Computed values

compound & case & theory & remark & result \\
\hline
perovskite BaTiO3 with 2 Sr for Ba and 2 Zr for Ti in 8 formula units & one quasi-random cell, stress-free, space group Cm & HSE06 on r2SCAN+rVV10 geometries & not checked against measurements & calculated band gap E$_{g}$ 3.96 eV \\
Be-Zr codoped zincblende GaN with 4.17% and 4.17% of the cations replaced, respectively & cell and ions relaxed to zero stress, single Ga$_{44}$Be$_{2}$Zr$_{2}$N$_{48}$ SQS cell & PBEsol & the same calculation in HSE06 missed its lab check & calculated band gap E$_{g}$ (counting any defect levels) 1.77 eV \\
GaN:Gd (33.3 cat%), layered hexagonal structure with the layers fixed flat & ε$_{xx}$ = ε$_{yy}$ = +2% referred to the wurtzite phase's (0001) plane, one SQS realization, Ga$_{32}$Gd$_{16}$N$_{48}$ & HSE06 on r2SCAN+rVV10 geometries & this method missed its lab check; 4f levels left out & calculated band gap E$_{g}$ (counting any defect levels) 2.33 eV \\
ZrSSe on ZrSe$_{2}$ with the S plane at the interface (S-Zr-Se upward), AbC AbC stacking & bottom-up stacking notation, uppercase anions, strained into a commensurate 1×1 cell & HSE06 on r2SCAN+rVV10 geometries & not checked against measurements & calculated band gap E$_{g}$ 1.07 eV \\
tetragonal P42/nmc ZrO$_{2}$ co-doped with Sc on 3.12% of cation sites and H on 1.56% of anion sites & cell and ions relaxed to zero stress, single Zr$_{31}$ScO$_{63}$H SQS cell & HSE06 & not checked against measurements & calculated band gap E$_{g}$ (counting any defect levels) 5.40 eV \\
polar orthorhombic (Pca21) HfO$_{2}$ with Pr on 12.5% of the cation sites and compensating vacancies on 3.12% of the O sites & cell and ions relaxed to zero stress, single Hf$_{28}$Pr$_{4}$O$_{62}$ SQS cell & HSE06 on r2SCAN+rVV10 geometries & not checked against measurements; the polar phase is strongly distorted; 4f levels left out & calculated band gap E$_{g}$ (counting any defect levels) 5.57 eV \\
HfSSe (Se-Hf-S from the top) on ZrS$_{2}$ in the AbC BcA stacking & bottom-up stacking notation, uppercase anions, strained into a commensurate 1×1 cell & HSE06 on r2SCAN+rVV10 geometries & not checked against measurements & calculated band gap E$_{g}$ 1.19 eV \\
P21/c monoclinic ZrO$_{2}$ with cation-site Al (3.12%) and anion-site H (1.56%) & cell and ions relaxed to zero stress, single Zr$_{31}$AlO$_{63}$H SQS cell & HSE06 on r2SCAN+rVV10 geometries & not checked against measurements & calculated band gap E$_{g}$ (counting any defect levels) 5.09 eV \\
(La, Cl) co-doped rutile TiO$_{2}$ with 1 La replacing Ti and 1 Cl replacing O in 16 formula units & lowest-energy arrangement identified, zero stress, space group Cm (No. 8) & HSE06 on r2SCAN+rVV10 geometries & not checked against measurements; the rutile cell can't hold a distortion that may lower it; its symmetry isn't settled & calculated band gap E$_{g}$ 3.70 eV \\
TiO$_{2}$:Al,Mo (rutile, 2 Al_Ti + 1 Mo_Ti in 16 f.u.) & lowest-energy arrangement identified, zero stress, space group Cm (No. 8) & PBEsol & not checked against measurements & calculated band gap E$_{g}$ 1.73 eV \\
zinc blende AlN with Be on 25% of the cation sites and Zr on 25% of the cation sites & stress-free, one quasi-random Al24Be12Zr12N48 cell & r2SCAN & the same calculation in HSE06 missed its lab check & calculated band gap E$_{g}$ (counting any defect levels) 2.42 eV \\
polar orthorhombic (Pca21) HfO2 with Ce on 6.25% of the cation sites & (001) film at +1% biaxial strain, one quasi-random Hf30Ce2O64 cell, uniform polarization reversal through the tetragonal structure & HSE06 on r2SCAN+rVV10 geometries & the tetragonal structure is distorted & calculated band gap E$_{g}$ (at the transition state) 4.07 eV \\
polar orthorhombic (Pca21) Hf$_{0.5}$Zr$_{0.5}$O$_{2}$ with Sn on 6.25% of the cation sites & (001) film with ε$_{xx}$ = ε$_{yy}$ = 0% in the film plane, one Hf$_{15}$Zr$_{15}$Sn$_{2}$O$_{64}$ SQS supercell, homogeneous reversal, former spacer layers carrying the polarization afterwards and former polar layers acting as spacers & HSE06 on r2SCAN+rVV10 geometries & - & calculated band gap E$_{g}$ (at the transition state) 5.67 eV \\
ML ZrOF$_{2}$ (structure type: NbOI$_{2}$) & optimized from a polar starting geometry & PBEsol with spin-orbit coupling & not checked against measurements; it has no polar well & calculated band gap E$_{g}$ 3.44 eV \\
polar orthorhombic (Pca21) Hf0.25Zr0.75O2 with Si on 3.12% of the cation sites & stress-free, one quasi-random Zr24Hf7SiO64 cell & r2SCAN+rVV10 & not checked against measurements & calculated band gap E$_{g}$ (counting any defect levels) 4.42 eV \\
non-polar orthorhombic (Pbcn) Hf0.5Zr0.5O2 with N on 1.56% of the anion sites and F on 1.56% of the anion sites & stress-free, one quasi-random Hf16Zr16O62NF cell & HSE06 on r2SCAN+rVV10 geometries & not checked against measurements & calculated band gap E$_{g}$ (counting any defect levels) 5.41 eV \\